According to GGA-PBEsol, Ga substituting for Ge in chalcopyrite CdGeAs2 (I-42d) (1 in 8) has a ΔE_sub of 0.0 eV.